Computed values

| crystal | functional | remark | reaction energy (electronic) [eV] | thermodynamic driving force as ΔG of reaction at 200 °C, each gas at 1 bar [eV] | thermodynamic driving force as ΔG of reaction at 300 °C, each gas at 1 bar [eV] | thermodynamic driving force as ΔG of reaction at 400 °C, each gas at 1 bar [eV] |
|---|---|---|---|---|---|---|
| reaction NiCp(NO)(g) + 11/2 O2(g) → Ni(s) + 5 CO2(g) + 3/2 H2(g) + NO(g) + H2O(g) | optB88-vdW//rev-vdW-DF2 | this method missed its lab check, putting depositions too far uphill | -21.90 | -23.14 | -23.37 | -23.60 |